Relaxed structures from a DFT study of Ru on Al's site in AlN (P63mc)

They can include metastable forms, forms that only their symmetry keeps from distorting, and reference structures, such as a clean host or a free molecule. Many lattices were held, and may come from another functional. Learned potentials proposed many of the starting structures, and made any amorphous part.

A supercell with the defect (79 Al, 80 N and 1 Ru atoms, charge +2, net moment 1 μB), relaxed in HSE06:
160
Lattice="-12.4285 0 0 6.2142 -5.3817 9.9579 -1.5536 13.4542 0" pbc="T T T"
Al -12.506 1.849 0.026
Al -9.244 1.848 0.026
Al -6.198 1.802 0.001
Al -3.123 1.802 0
Al -10.874 4.493 0.004
Al -7.758 4.498 0.006
Al -4.662 4.488 0.007
Al -1.564 4.496 0.002
Al -12.429 7.158 0.001
Al -9.315 7.166 0.004
Al -6.213 7.175 0.009
Al -3.114 7.166 0.006
Al -10.869 9.792 0.03
Al -1.56 9.791 0.029
Al -7.762 9.858 0.006
Al -4.667 9.858 0.006
Al -9.26 12.582 0.019
Al -3.169 12.583 0.019
N -10.875 -0.897 1.816
N -7.764 -0.894 1.894
N -4.661 -0.897 1.896
N -1.557 -0.895 1.893
N -9.317 1.795 1.898
N -6.215 1.792 1.897
N -3.106 1.792 1.897
N -0.004 1.796 1.897
N -10.876 4.482 1.9
N -7.768 4.485 1.906
N -4.66 4.485 1.908
N -1.553 4.484 1.899
N -9.32 7.174 1.907
N -6.214 7.176 1.916
N -3.108 7.174 1.907
N 0 7.176 1.9
N -10.876 9.863 1.905
N -7.767 9.866 1.908
N -4.661 9.867 1.908
N -1.552 9.863 1.904
Al -10.876 0.941 2.494
Al -7.758 0.902 2.503
Al -4.66 0.899 2.492
Al -1.563 0.902 2.503
Al -9.321 3.601 2.498
Al -6.212 3.587 2.491
Al -3.106 3.588 2.491
Al -0.002 3.602 2.499
Al -10.876 6.278 2.491
Al -7.767 6.278 2.497
Al -4.66 6.276 2.497
Al -1.553 6.276 2.491
Al -9.314 8.963 2.497
Al -6.214 8.968 2.497
Al -3.114 8.963 2.498
Al 0 8.958 2.505
Al -10.84 11.646 2.487
Al -1.589 11.646 2.488
Al -7.758 11.659 2.495
Al -4.67 11.659 2.495
N -9.331 -1.786 4.37
N -6.217 -1.788 4.39
N -3.104 -1.788 4.39
N 0.009 -1.786 4.37
N -7.769 0.898 4.391
N -4.66 0.898 4.389
N -1.552 0.897 4.39
N 1.553 0.887 4.371
N -9.325 3.583 4.391
N -6.215 3.584 4.392
N -3.104 3.585 4.39
N 0.001 3.584 4.391
N -7.768 6.279 4.412
N -4.661 6.279 4.412
N -1.551 6.276 4.391
N 1.551 6.277 4.39
N -9.325 8.974 4.393
N -6.214 8.972 4.414
N -3.103 8.974 4.394
N 0 8.97 4.394
Al -7.771 -0.892 4.979
Al -4.66 -0.892 4.98
Al -1.55 -0.891 4.98
Al 1.553 -0.895 4.99
Al -9.321 1.791 4.981
Al -6.212 1.79 4.981
Al -3.107 1.792 4.981
Al -0.002 1.794 4.982
Al -7.769 4.471 4.97
Al -4.658 4.47 4.968
Al -1.553 4.481 4.979
Al 1.551 4.483 4.981
Al -9.334 7.179 4.969
Al -6.214 7.174 4.964
Al -3.095 7.178 4.969
Al 0 7.173 4.979
Al -7.778 9.877 4.969
Al -4.65 9.876 4.969
Al -1.548 9.87 4.978
Al 1.548 9.87 4.977
N -6.222 -3.581 6.88
N -3.099 -3.581 6.881
N 0.002 -3.581 6.876
N 3.105 -3.581 6.876
N -7.774 -0.897 6.876
N -4.66 -0.898 6.88
N -1.548 -0.897 6.877
N 1.553 -0.896 6.879
N -6.215 1.789 6.881
N -3.105 1.789 6.881
N 0.004 1.792 6.878
N 3.102 1.789 6.878
N -7.77 4.473 6.878
N -4.659 4.473 6.878
N -1.553 4.482 6.881
N 1.553 4.483 6.881
N -9.331 7.18 6.877
N -6.215 7.178 6.932
N -3.098 7.18 6.877
N 0 7.177 6.879
Al -7.797 6.261 7.384
Al -4.632 6.261 7.384
Al -6.214 9.004 7.367
Al -6.218 -1.778 7.46
Al -3.102 -1.778 7.462
Al 0.002 -1.789 7.473
Al 3.104 -1.789 7.472
Al -7.772 0.897 7.466
Al -4.658 0.898 7.468
Al -1.549 0.898 7.469
Al 1.551 0.896 7.476
Al -6.214 3.576 7.462
Al -3.099 3.578 7.464
Al 0.001 3.583 7.469
Al 3.098 3.578 7.464
Al -1.544 6.272 7.458
Al 1.544 6.273 7.459
Al -3.095 8.975 7.457
Al 0 8.972 7.461
Al 3.095 8.976 7.456
N -7.783 6.249 9.347
N -4.645 6.251 9.346
N -1.55 -4.487 9.364
N 1.554 -4.489 9.364
N 4.657 -4.486 9.363
N -4.659 -4.439 9.373
N -6.214 -1.785 9.363
N -3.105 -1.785 9.366
N 0 -1.792 9.373
N 3.106 -1.792 9.371
N -4.658 0.898 9.37
N -1.55 0.9 9.371
N 1.551 0.897 9.375
N 4.657 0.901 9.368
N -6.214 3.584 9.369
N -3.104 3.587 9.37
N 0 3.586 9.373
N 3.103 3.587 9.369
N -1.554 6.271 9.363
N 1.554 6.271 9.364
Ru -6.219 7.21 9.81
Al 0 7.176 9.957
